## amorphous indium-gallium oxide (3:1 In:Ga), In atom (bonded to 5 O and 1 H; to 6 O without the defect; 2.32 Å from the defect) at an O vacancy holding one H (charge +1; as H on metal; the missing O was bonded to 3 In and 1 Ga; nearest metals Ga at 1.8 Å, In at 2.2 Å, In at 2.3 Å, In at 2.8 Å and Ga at 3.4 Å)
HSE06 on r2SCAN geometries results
remark: such values missed their lab check, which had only other elements; a learned potential made the glass
quadrupole coupling C_Q of ¹¹⁵In: 193 MHz

## hydroxylated monoclinic ZrO2(-111) surface (4.5 bridging OH/nm²), C atom (bonded to 3 H and C) of intact adsorbed HexSH, θ = 0.75 nm⁻²
r2SCAN on r2SCAN+rVV10 geometries results
remark: at best metastable, as a reacted form is lower
Bader charge of C (ground state): -0.01 e
Bader charge of C (with the core hole, counting its charge): -1.14 e
adsorbate's gain of Bader electrons with the core hole (which overstates the charge transfer): 0.08

## tetragonal ZrO2:S (P42/nmc), 1.56% anion-site substitution, Zr32O63S supercell, cell shape and volume relaxed to zero stress
LDA results
remark: the same calculation in r2SCAN+rVV10 missed its lab check; functionals disagree widely
mean static permittivity (at fixed strain): 45.5
lowest principal static permittivity (at fixed strain): 20.9
middle principal static permittivity (at fixed strain): 54.1
highest principal static permittivity (at fixed strain): 61.6

## adsorbate-free zinc-blende ZnS(110) surface, etch step CH2F2(g) → CH2F (on 1 S) + F (on 1 Zn) (CH2F2 breaking its C-F bond), 1.22 nm² slab cell
HSE06-D3(BJ)//r2SCAN+rVV10 results
remark: not checked against measurements
adsorption energy before reaction (negative if bound): -0.35 eV
reaction energy (from the separated reactants to the product): 0.15 eV

## anatase TiO2(001) hydroxylated to 4.7 terminal OH groups/nm², surface O atom (bonded to H and 2 Ti; donating an H bond to O; 1.2 Å below the adsorbate-free surface's top heavy atom; one of 2 alike) beside the adsorbed product of the step O-H* + Zr(NMe2)4 → O-Zr(NMe2)3* + HNMe2, θ = 0.78 nm⁻²
r2SCAN on r2SCAN+rVV10 geometries results
remark: the real surface's full reconstruction is left out; the product may have lower forms
Bader charge of O (ground state): -1.26 e
Bader charge of O (with the core hole, counting its charge): -0.82 e

## gaseous AlF3(py), name: trifluoro(pyridine)aluminium
CCSD(T)//ωB97X-D3(BJ) results
remark: not checked against measurements
vertical ionization energy: 11.16 eV
adiabatic ionization energy: 10.72 eV
vertical electron affinity: 0.62 eV
adiabatic electron affinity: 1.13 eV
anion vertical detachment energy: 1.41 eV

## amorphous Al2O3 on bixbyite In2O3(001), O atom (bonded to 1 Hf at 2.07 Å and 3 In at 2.15 to 2.41 Å; bonded to the added Hf; 2.4 Å into the bixbyite In2O3 from the interface) at Hf on In's site with added H (charge +2; 3.6 Å into the bixbyite In2O3 from the interface) in a stack
r2SCAN ΔSCF on HSE06 geometries results
remark: atoms' shifts narrowly missed their lab check; one small model of the interface
core-level O 1s binding-energy shift (relative to the same atom without the defect): 0.91 eV

## 3C polytype of SiC (F-43m) with cadmium substituting for 3.12% of the silicon at a dopant density of 1.5×10²¹ cm⁻³, periodic neutral impurities, r2SCAN lattice of the undoped host, spin-orbit coupling neglected
LAK on r2SCAN geometries results
remark: not checked against measurements; one dopant per cell can't show mixed charge states
number of free carriers per dopant in the host's bands: 0.00

## reactant complex (RC) for the ligand-exchange reaction RuCl2(CO)3 + Zn(C2H5)2 → Ru(C2H5)Cl(CO)3 + Zn(C2H5)Cl in the gas phase, singlet spin state
PBE0-D3(BJ)//ωB97X-D3(BJ) results
remark: not checked against measurements
enthalpy at 298 K relative to the separated reactants: -54.9 kJ/mol

## bilayer of GaSe-type Ga2SSe (S-Ga-Ga-Se from the bottom) on H-MoTe2 in AbA BaaB stacking, site letters run upward, cations lowercase and anions uppercase, layers constrained to equal in-plane lattice constants
HSE06-D3(BJ) on r2SCAN+rVV10 geometries results
remark: not checked against measurements
electrostatic potential step (vacuum above minus below): 238.6 mV

## clean Ir(111), band of the antisymmetric C-H stretch of CH3 bonded to C (2 modes per cell) at the reacting site after the step Ru(EtCp)2 → C14H17Ru* + H* (Ru(EtCp)2 dissociates at a C-H bond of an ethyl's CH3), 1.0 nm² per periodic cell
PBEsol results
remark: the product may have lower forms
mean length of the stretching bonds: 1.104 Å

## amorphous-phase ZrSiO4, reaction Si-O + NH3 → Si-NH2 + H-O of one molecule with one Si-O bond, attack at the Si of one SiO4 unit, 1.64 Å bond taken as typical, leaving O shared by 2 Si with a bridging angle of 120°
r2SCAN on r2SCAN+rVV10 geometries results
remark: the same calculation in r2SCAN+rVV10 missed its lab check on reaction energies; a learned potential made the glass; other bonds change too; the search is unsure in glasses with a metal
reaction energy (from the free gas and the empty glass, negative if favourable): 1.23 eV